crystal & case & theory & remark & GSF energy [mJ/m²] \\
\hline
halfway point of the 1/2[1-11](110) slip path in a random bcc W$_{0.917}$Ru$_{0.083}$ alloy & no segregation & r²SCAN & not checked against measurements & 1592 \\
the midpoint of the slip by 1/2[1-11] on (110) in a random bcc Mo0.5Nb0.5 alloy & without segregation & RPBE on r2SCAN geometries & not checked against measurements & 1175 \\
fault with slip vector ½ × 1/6[11-2] on (111) in a random fcc Cu$_{0.833}$Ni$_{0.167}$ alloy & no segregation & RPBE on r2SCAN geometries & not checked against measurements & 174 \\
fault with slip vector ½ × 1/6[11-2] on (111) in a random fcc Ag$_{0.833}$Al$_{0.167}$ alloy & no segregation & r²SCAN & not checked against measurements & 93.8 \\
fault with slip vector ½ × 1/6[11-2] on (111) in a random fcc Cu$_{0.917}$Al$_{0.083}$ alloy & no segregation & r²SCAN & not checked against measurements & 160 \\
fault with slip vector ½ × 1/6[11-2] on (111) in a random fcc Ag$_{0.75}$Au$_{0.25}$ alloy & no segregation & r²SCAN & not checked against measurements & 101 \\
halfway point of the 1/2[1-11](110) slip path in a random bcc W$_{0.5}$V$_{0.5}$ alloy & no segregation & RPBE on r2SCAN geometries & not checked against measurements & 1219 \\
fault with slip vector ½ × 1/6[11-2] on (111) in a random fcc Ag$_{0.917}$Zn$_{0.083}$ alloy & no segregation & RPBE on r2SCAN geometries & not checked against measurements & 77.0 \\
fault with slip vector ½ × 1/6[11-2] on (111) in a random fcc Cu$_{0.917}$Mg$_{0.083}$ alloy & no segregation & r²SCAN & not checked against measurements & 151 \\
half-way point of a 1/3[1-100] shear on the (0001) plane of a random hcp Ru$_{0.833}$W$_{0.167}$ alloy & no segregation & RPBE on r2SCAN geometries & not checked against measurements & 740 \\
the midpoint of the slip by 1/6[11-2] on (111) in a random fcc Au0.917Pt0.083 alloy & without segregation & r²SCAN & not checked against measurements & 92.1 \\